First-principles data

(001)-oriented MnCoPt₂Ni₂ surface (P2/m), 6.3 Å film; BEEF-vdW; net magnetization: 1.31 μB/atom